{"formula": "P6_3mc GaN with a substitutional Si_Ga concentration of 6.1×10²⁰ cm⁻³ (1.39% of Ga sites)", "case": "periodic charge-neutral doping, pristine r2SCAN lattice constants, SOC not included", "xc": "r²SCAN", "remark": "not checked against measurements", "Fermi level above the conduction band edge (undoped host with as many electrons in rigid bands) [eV]": 0.968, "density of states at the Fermi level (undoped host with as many electrons in rigid bands) [per eV per cm³]": 1.3e+21}
{"formula": "P6_3mc GaN with a substitutional O_N concentration of 6.1×10²⁰ cm⁻³ (1.39% of N sites)", "case": "periodic charge-neutral doping, pristine r2SCAN lattice constants, SOC not included", "xc": "LAK on r2SCAN geometries", "remark": "not checked against measurements", "Fermi level above the conduction band edge (undoped host with as many electrons in rigid bands) [eV]": 0.929, "density of states at the Fermi level (undoped host with as many electrons in rigid bands) [per eV per cm³]": 1.3e+21}
{"formula": "SiGe (F-43m) with P on 1.56% of the Ge sites (3.7×10²⁰ cm⁻³)", "case": "ordered alloy, periodic array of neutral dopants, at the undoped r2SCAN lattice, no spin-orbit coupling", "xc": "LAK on r2SCAN geometries", "remark": "not checked against measurements", "Fermi level above the conduction band edge (undoped host with as many electrons in rigid bands) [eV]": 0.145, "density of states at the Fermi level (undoped host with as many electrons in rigid bands) [per eV per cm³]": 3.9e+21}
{"formula": "InGaZnO4 (R3m) containing 1.4×10²¹ cm⁻³ of Hf_Zn defects (11.1% of Zn sites)", "case": "host crystal with unmixed Ga and Zn layers at its undoped r2SCAN lattice constants, regularly spaced neutral dopants, without spin-orbit effects", "xc": "LAK on r2SCAN geometries", "remark": "not checked against measurements", "Fermi level above the conduction band edge (undoped host with as many electrons in jellium) [eV]": 1.855}
{"formula": "As-doped Ge (Fd-3m, 6.8×10²⁰ cm⁻³, 1.56 at.% substitutional As)", "case": "periodically doped with neutral impurities, r2SCAN cell parameters from before doping, excluding SOC, CB edge read at the L point", "xc": "LAK on r2SCAN geometries", "remark": "not checked against measurements", "Fermi level above the conduction band edge (undoped host with as many electrons in rigid bands) [eV]": 0.374, "density of states at the Fermi level (undoped host with as many electrons in rigid bands) [per eV per cm³]": 4.8e+21}
{"formula": "3C-SiC crystal (F-43m) with 1.5×10²¹ arsenic atoms per cubic centimeter incorporated on 3.12% of its carbon sites", "case": "periodic charge-neutral doping, pristine r2SCAN lattice constants, SOC not included", "xc": "HSE06 on r2SCAN geometries", "remark": "not checked against measurements", "Fermi level above the conduction band edge (undoped host with as many electrons in jellium) [eV]": 0.668}
{"formula": "SnO2 (tetragonal, P42/mnm) with 6.25% W occupancy of the Sn site (1.7×10²¹ cm⁻³)", "case": "periodic charge-neutral doping, pristine r2SCAN lattice constants, SOC not included", "xc": "r²SCAN", "remark": "not checked against measurements; dopant states pin the Fermi level, so the carrier count is an estimate", "Fermi level above the conduction band edge [eV]": 1.039}
{"formula": "Si3Ge (P-4m2) with Bi on 4.17% of the Si sites (1.5×10²¹ cm⁻³)", "case": "ordered alloy, periodic array of neutral dopants, site beside 2 Si and 2 Ge, at the undoped r2SCAN lattice, site symmetry mm2, no spin-orbit coupling", "xc": "HSE06 on r2SCAN geometries", "remark": "not checked against measurements; another form is close in energy, and other methods may prefer it", "Fermi level above the conduction band edge (undoped host with as many electrons in rigid bands) [eV]": 0.540, "density of states at the Fermi level (undoped host with as many electrons in rigid bands) [per eV per cm³]": 6.8e+21}
{"formula": "GaN (P63mc) with Sn on 2.08% of the Ga sites (9.2×10²⁰ cm⁻³)", "case": "periodic array of neutral dopants, at the undoped r2SCAN lattice, no spin-orbit coupling", "xc": "LAK on r2SCAN geometries", "remark": "not checked against measurements", "Fermi level above the conduction band edge [eV]": 1.064}
{"formula": "P-substituted SiGe (F-43m, 1.56% P occupancy on the Si site, 3.7×10²⁰ cm⁻³)", "case": "ordered alloy phase, periodic dopants in the neutral charge state, undoped r2SCAN lattice vectors, spin-orbit effects omitted", "xc": "TASK on r2SCAN geometries", "remark": "not checked against measurements", "Fermi level above the conduction band edge [eV]": 0.134}
{"formula": "cubic SiC (3C, F-43m) doped with 7.6×10²⁰ cm⁻³ N (1.56% of the C sites)", "case": "periodic charge-neutral doping, pristine r2SCAN lattice constants, SOC not included", "xc": "r²SCAN", "remark": "not checked against measurements", "Fermi level above the conduction band edge [eV]": 0.412}
{"formula": "SnO2 (tetragonal, P42/mnm) with 3.12% Cl occupancy of the O site (1.7×10²¹ cm⁻³)", "case": "neutral dopants in a periodic supercell, undoped r2SCAN lattice parameters, C_2v site symmetry, without SOC", "xc": "HSE06 on r2SCAN geometries", "remark": "not checked against measurements; another form is close in energy, and other methods may prefer it", "Fermi level above the conduction band edge (undoped host with as many electrons in jellium) [eV]": 1.672}
{"formula": "SnO2 (tetragonal, P42/mnm) with 3.12% F occupancy of the O site (1.7×10²¹ cm⁻³)", "case": "periodic charge-neutral doping, pristine r2SCAN lattice constants, SOC not included", "xc": "TASK on r2SCAN geometries", "remark": "not checked against measurements", "Fermi level above the conduction band edge (undoped host with as many electrons in rigid bands) [eV]": 1.494, "density of states at the Fermi level (undoped host with as many electrons in rigid bands) [per eV per cm³]": 2.3e+21}
{"formula": "3C-SiC crystal (F-43m) with 3.0×10²¹ tellurium atoms per cubic centimeter incorporated on 6.25% of its silicon sites", "case": "periodic charge-neutral doping, pristine r2SCAN lattice constants, SOC not included", "xc": "LAK on r2SCAN geometries", "remark": "not checked against measurements; the Fermi level is uncertain", "Fermi level above the conduction band edge [eV]": 1.312}
{"formula": "P-4m2 phase of Si3Ge with bismuth substituted for 2.08% of its silicon atoms (7.5×10²⁰ dopants per cm³)", "case": "ordered alloy, periodic array of neutral dopants, site beside 2 Si and 2 Ge, at the undoped r2SCAN lattice, site symmetry mm2, no spin-orbit coupling", "xc": "LAK on r2SCAN geometries", "remark": "not checked against measurements; another form is close in energy, and other methods may prefer it; the sampled k-points may miss some valleys", "Fermi level above the conduction band edge (undoped host with as many electrons in jellium) [eV]": 0.359}
{"formula": "InGaZnO4 (R3m) doped with hydrogen to 7.7×10²⁰ atoms/cm³ (1.56% of the oxygen sites)", "case": "crystal with Ga and Zn in separate layers, periodic array of neutral dopants, site beside 1 Ga and 3 Zn, at the undoped r2SCAN lattice, no spin-orbit coupling", "xc": "r²SCAN", "remark": "not checked against measurements; the Fermi level is uncertain", "Fermi level above the conduction band edge [eV]": 0.877}
{"formula": "arsenic-doped 4H-SiC (P6_3mc) with [As_C] = 7.6×10²⁰ cm⁻³ (1.56% of that sublattice)", "case": "ordered array of neutral impurities on hexagonal (h) sites, 4 nearest-neighbor Si, pure host's r2SCAN lattice, local symmetry 3m, spin-orbit coupling neglected", "xc": "TASK on r2SCAN geometries", "remark": "not checked against measurements; another form is close in energy, and other methods may prefer it", "Fermi level above the conduction band edge (undoped host with as many electrons in rigid bands) [eV]": 0.336, "density of states at the Fermi level (undoped host with as many electrons in rigid bands) [per eV per cm³]": 5.2e+21}
{"formula": "Y-substituted ZnO (P63mc, Zn-site dopant fraction 2.78%, dopant concentration 1.2×10²¹ cm⁻³)", "case": "periodic charge-neutral doping, pristine r2SCAN lattice constants, SOC not included", "xc": "HSE06 on r2SCAN geometries", "remark": "not checked against measurements", "Fermi level above the conduction band edge (undoped host with as many electrons in rigid bands) [eV]": 1.175, "density of states at the Fermi level (undoped host with as many electrons in rigid bands) [per eV per cm³]": 1.9e+21}
{"formula": "P6_3mc ZnO with a substitutional H_O concentration of 8.8×10²⁰ cm⁻³ (2.08% of O sites)", "case": "ordered neutral dopants, r2SCAN lattice parameters of the pristine host, site symmetry 3m, spin-orbit coupling neglected", "xc": "r²SCAN", "remark": "not checked against measurements; another form is close in energy, and other methods may prefer it", "Fermi level above the conduction band edge (undoped host with as many electrons in rigid bands) [eV]": 1.060, "density of states at the Fermi level (undoped host with as many electrons in rigid bands) [per eV per cm³]": 1.7e+21}
{"formula": "Si (Fd-3m) with Te on 1.85% of the Si sites (9.2×10²⁰ cm⁻³)", "case": "periodic array of neutral dopants, at the undoped r2SCAN lattice, no spin-orbit coupling", "xc": "TASK on r2SCAN geometries", "remark": "not checked against measurements", "Fermi level above the conduction band edge [eV]": 0.368}
{"formula": "In-substituted ZnO (P63mc, Zn-site dopant fraction 2.78%, dopant concentration 1.2×10²¹ cm⁻³)", "case": "periodic charge-neutral doping, pristine r2SCAN lattice constants, SOC not included", "xc": "TASK on r2SCAN geometries", "remark": "not checked against measurements", "Fermi level above the conduction band edge (undoped host with as many electrons in rigid bands) [eV]": 1.139, "density of states at the Fermi level (undoped host with as many electrons in rigid bands) [per eV per cm³]": 2e+21}
{"formula": "InGaZnO4 (R3m) doped with tin to 7.7×10²⁰ atoms/cm³ (6.25% of the indium sites)", "case": "host crystal with unmixed Ga and Zn layers at its undoped r2SCAN lattice constants, regularly spaced neutral dopants, without spin-orbit effects", "xc": "LAK on r2SCAN geometries", "remark": "not checked against measurements", "Fermi level above the conduction band edge [eV]": 0.963}
{"formula": "InAs (F-43m) with Sn on 1.56% of the In sites (2.8×10²⁰ cm⁻³)", "case": "periodic array of neutral dopants, at the undoped r2SCAN+rVV10 lattice, no spin-orbit coupling", "xc": "LAK on r2SCAN geometries", "remark": "not checked against measurements", "Fermi level above the conduction band edge (undoped host with as many electrons in rigid bands) [eV]": 1.073, "density of states at the Fermi level (undoped host with as many electrons in rigid bands) [per eV per cm³]": 1.8e+21}
{"formula": "SiGe (space group F-43m) doped with P to 1.5×10²¹ cm⁻³ (6.25% substitution of Si)", "case": "ordered alloy phase, periodic dopants in the neutral charge state, undoped r2SCAN lattice vectors, spin-orbit effects omitted", "xc": "LAK on r2SCAN geometries", "remark": "not checked against measurements", "Fermi level above the conduction band edge (undoped host with as many electrons in rigid bands) [eV]": 0.348, "density of states at the Fermi level (undoped host with as many electrons in rigid bands) [per eV per cm³]": 7e+21}
{"formula": "Bi-substituted 4H-SiC (P63mc, 2.78% of C atoms replaced, dopant density 1.3×10²¹ cm⁻³)", "case": "ordered array of neutral impurities on hexagonal (h) sites, 4 nearest-neighbor Si, pure host's r2SCAN lattice, local symmetry 3m, spin-orbit coupling neglected", "xc": "TASK on r2SCAN geometries", "remark": "not checked against measurements; another form is close in energy, and other methods may prefer it", "Fermi level above the conduction band edge (undoped host with as many electrons in rigid bands) [eV]": 0.431, "density of states at the Fermi level (undoped host with as many electrons in rigid bands) [per eV per cm³]": 7.2e+21}
{"formula": "Se-substituted InP (F-43m, 3.7% Se occupancy on the P site, 7.3×10²⁰ cm⁻³)", "case": "periodic doping, neutral charge state, lattice vectors held at pristine r2SCAN+rVV10 values, SOC off", "xc": "HSE06 on r2SCAN geometries", "remark": "not checked against measurements", "Fermi level above the conduction band edge (undoped host with as many electrons in rigid bands) [eV]": 1.006, "density of states at the Fermi level (undoped host with as many electrons in rigid bands) [per eV per cm³]": 4.7e+21}
{"formula": "monoclinic β polymorph of Ga2O3 (C2/m) with O-site F doping (site fraction 2.78%, dopant density 1.6×10²¹/cm³)", "case": "ordered array of neutral impurities, 3 nearest-neighbor Ga of which 1 tetrahedral, pure host's r2SCAN lattice, local symmetry C_s, spin-orbit coupling neglected", "xc": "LAK on r2SCAN geometries", "remark": "not checked against measurements; another form is close in energy, and other methods may prefer it", "Fermi level above the conduction band edge (undoped host with as many electrons in jellium) [eV]": 1.343}
{"formula": "InGaZnO4 (R3m) containing 1.4×10²¹ cm⁻³ of Sb_Zn defects (11.1% of Zn sites)", "case": "host crystal with unmixed Ga and Zn layers at its undoped r2SCAN lattice constants, regularly spaced neutral dopants, without spin-orbit effects", "xc": "LAK on r2SCAN geometries", "remark": "not checked against measurements", "Fermi level above the conduction band edge (undoped host with as many electrons in jellium) [eV]": 1.312}
{"formula": "Te-substituted InAs (F-43m, 1.56% Te occupancy on the As site, 2.8×10²⁰ cm⁻³)", "case": "periodic doping, neutral charge state, lattice vectors held at pristine r2SCAN+rVV10 values, SOC off", "xc": "LAK on r2SCAN geometries", "remark": "not checked against measurements; the sampled k-points may miss some valleys", "Fermi level above the conduction band edge [eV]": 1.062}
{"formula": "P-4m2 phase of Si3Ge with antimony substituted for 2.08% of its silicon atoms (7.5×10²⁰ dopants per cm³)", "case": "ordered alloy, periodic array of neutral dopants, site beside 2 Si and 2 Ge, at the undoped r2SCAN lattice, site symmetry mm2, no spin-orbit coupling", "xc": "r²SCAN", "remark": "not checked against measurements; another form is close in energy, and other methods may prefer it; the sampled k-points may miss some valleys", "Fermi level above the conduction band edge (undoped host with as many electrons in jellium) [eV]": 0.397}
{"formula": "Fd-3m germanium host with arsenic impurities at 3.12% occupancy of the Ge site (1.4×10²¹ cm⁻³)", "case": "periodically doped with neutral impurities, r2SCAN cell parameters from before doping, excluding SOC, CB edge read at the L point", "xc": "HSE06 on r2SCAN geometries", "remark": "not checked against measurements", "Fermi level above the conduction band edge (undoped host with as many electrons in rigid bands) [eV]": 0.520, "density of states at the Fermi level (undoped host with as many electrons in rigid bands) [per eV per cm³]": 7.2e+21}
{"formula": "3C-SiC crystal (F-43m) with 1.8×10²¹ tellurium atoms per cubic centimeter incorporated on 3.7% of its silicon sites", "case": "ordered neutral dopants, r2SCAN lattice parameters of the pristine host, site symmetry -43m, spin-orbit coupling neglected", "xc": "TASK on r2SCAN geometries", "remark": "not checked against measurements; another form is close in energy, and other methods may prefer it; the Fermi level is uncertain", "Fermi level above the conduction band edge [eV]": 1.101}